DFT results

GGA-PBEsol gives Fe substituting for Al (4-fold site) in Hf2Zr2Al2C5 [Cm] (1 in 6) a near-Fermi-level density of states (DOS, window half-width ≈ 0.4 eV) of 0.360 states/eV per atom. r²SCAN predicts that the (101) face of tetragonal SrYSe₂F [P4/nmm] (film thickness 7.8 Å) has a calculated minimum direct band gap of 1.699 eV. r²SCAN gives the (110) face of tetragonal MnIr₄ [I4/m] (film thickness 4.2 Å) (remark: not the ground state) a vacuum work function of 5.00 eV. HSE gives a neutral indium-on-phosphorus antisite defect (InP) (site 2 of 5) in trigonal In₅AlP₅Sb [P3m1] (48 atoms/cell) (remark: doubtful: the moment doesn't fit the electron count, so bands are partly filled on this k-mesh) a calculated occupied-unoccupied gap of 0.000 eV, a net magnetic moment of the simulation cell (spin only) of 1.5 μ_B and a largest on-site spin moment of 0.244 μ_B. GGA-PBEsol predicts that the (110) face of orthorhombic Fe₄PdNi₅ [Pmmm] (film thickness 8.2 Å) has a near-Fermi-level density of states (DOS, window half-width ≈ 0.2 eV) of 0.971 states/eV per atom, a near-EF spin polarization of -59.77 % and a largest on-site spin moment of 2.915 μ_B. rev-vdW-DF2 predicts that a gallium atom occupying a tin lattice site (GaSn) in trigonal HfSnSe₄ [P3̄m1] (on 1 of 6 sublattice sites) (remark: doubtful: the moment doesn't fit the electron count, so bands are partly filled on this k-mesh) has a net magnetic moment of the simulation cell (spin only) of 0.696 μ_B and a largest on-site spin moment of 0.066 μ_B. GGA-PBEsol gives orthorhombic FeCo₆Ni₅ [Immm] (remark: without LO-TO splitting) a top zone-centre optical mode of 278 cm-1. r²SCAN gives an antimony atom occupying a silicon lattice site (SbSi) (9-fold site) in orthorhombic La₅Si₃O [Fmmm] (on 1 of 12 sublattice sites) a cell parameter a of 11.70 Å, a lattice constant b of 11.49 Å, a cell length c of 14.26 Å, a mean separation between the doped site and its nearest neighbour (NN) of 3.243 Å and a relative change in volume per atom of 1.740 %. BEEF-vdW predicts that a gallium atom occupying a silicon lattice site (GaSi) in orthorhombic CZSiS (on 1 of 4 sublattice sites) (remark: doubtful: it includes the strain energy of another functional's geometry) has a substitution energy E_sub of 0.19 eV. GGA-PBEsol predicts that the (010) face of monoclinic barium metatantalate [C2/m] (film thickness 7.8 Å) has an E_vac − E_CBM of 2.54 eV. HISS+SOC gives the (100) face of orthorhombic YAlN₂ [Pna2₁] (film thickness 11.9 Å) a calculated VBM–CBM gap of 2.65 eV. GGA-PBEsol predicts that a lutetium atom occupying a scandium lattice site (LuSc) (next to 3 Sb, 2 Sc and 3 Te) in hexagonal Sc₁₀Sb₃Te₃ [P6̄2m] (on 1 of 20 sublattice sites) has a substitution energy E_sub of 0.33 eV. GGA-PBEsol predicts that a neutral tin-on-lanthanum antisite defect (SnLa) (next to 2 La, 2 Pd and 5 Sn) in orthorhombic La₄PdSn₃ [Pmm2] (32 atoms/cell) has a near-Fermi-level density of states (DOS, window half-width ≈ 0.4 eV) of 0.909 states/eV per atom. DD-PBE0 predicts that a neutral O vacancy in NaBa3SbO6 [R-3c] (44-atom cell) has a calculated largest Eg near the Fermi energy of 3.904 eV and a calculated occupied-unoccupied gap of 3.904 eV. LDA gives rhombohedral AmBi [R3̄m] a near-Fermi-level density of states (DOS, window half-width ≈ 0.4 eV) of 2.266 states/eV per atom and a largest on-site spin moment of 6.252 μ_B. GGA-PBEsol gives the (001) surface of tetragonal YNbO4 [I41/a] (5.4 Å film) an E_vac − E_CBM of 3.03 eV. GGA-PBEsol gives the (010) surface of Ag2Te2S [C2/m] (4.2 Å film) a surface formation energy of 0.30 J m-2. mBEEF gives a lead atom occupying an indium lattice site (PbIn) (site 2 of 2) in trigonal La₉In₃N₂ [P3̄m1] (on 1 of 6 sublattice sites) (remark: doubtful: it includes the strain energy of another functional's geometry) a substitution energy E_sub of -0.35 eV. r²SCAN predicts that a neutral vacancy on the platinum sublattice (VPt) in tetragonal PtIn₆ [P4/mmm] (in the platinum-rich limit, using a cell of 28 atoms) has an energy of formation of 1.51 eV. LDA predicts that a sheet of AsSeCl [P21/m] (2 layers) has an E_vac − E_CBM of 4.89 eV. r²SCAN predicts that trigonal ordered Mg₀.₅Cd₀.₂₅Zn₀.₂₅O [P3m1] has a conduction-band effective mass of 0.31 m_0. r2SCAN+SOC gives the (110) face of orthorhombic Ag₂SnTe₃ [Cmc2₁] (film thickness 13.5 Å) (remark: doubtful: it includes the strain energy of another functional's geometry) a surface formation energy of 0.25 J m-2. HSE predicts that monoclinic Li₄BaSb₂ [C2/m] has a calculated VBM–CBM gap of 0.99 eV. GGA-PBEsol gives monoclinic Cu₅Sb [C2/m] (remark: without LO-TO splitting) a top zone-centre optical mode of 215 cm-1.